Q: What does transition-state theory on PBEsol with r²SCAN+rVV10's prefactor give for a single Ti atom adsorbed on Ag(111) (remark: the same calculation in r2SCAN+rVV10 missed its lab check on barriers; only a scale, as the barrier is under 3 kT)?
A: The surface-diffusion hop rate per path, lowest-barrier direction, 25 °C is 6.1e+11 s⁻¹, the surface-diffusion hop rate per path, lowest-barrier direction, 100 °C is 7.5e+11 s⁻¹, the surface-diffusion hop rate per path, lowest-barrier direction, 250 °C is 9.5e+11 s⁻¹ and the surface-diffusion hop rate per path, lowest-barrier direction, 400 °C is 1.1e+12 s⁻¹.